Calculated properties

GaAl₃N₄ in P4̄m2, -2.4% biaxial strain in the (110) plane by CHGNet 0.3.0 (machine-learned potential) => E(ε) − E(0) 6.752 meV/atom, direction-averaged in-plane stress σ_ip (positive for tension) -4.143 GPa